Calculated properties

cubic CoNiRh$_{4}$S$_{8}$ (F-43m) by DFT-PBE → density ρ 5.715 g/cm3, avg. NN distance r$_{NN}$ 2.233 angstrom, length of lattice vector a 9.702 angstrom, average nearest-neighbor distance at the 4-coordinate Co site 2.155 angstrom
trigonal TiTaS$_{3}$Te (P3m1) by PBE+D3(BJ) → density ρ 6.231 g/cm3, avg. NN distance r$_{NN}$ 2.496 angstrom, length of lattice vector a 3.360 angstrom, lattice constant c 12.33 angstrom, average nearest-neighbor distance at the 6-coordinate Ta site 2.480 angstrom
tetragonal ScMn$_{2}$AlAs (I4mm), ferromagnetic (110) planes stacked antiferromagnetically by DFT-PBEsol → density ρ 5.559 g/cm3, avg. NN distance r$_{NN}$ 2.491 angstrom
tetragonal TiMoN (I-4m2) by DFT-PBEsol → density ρ 7.463 g/cm3, avg. NN distance r$_{NN}$ 2.062 angstrom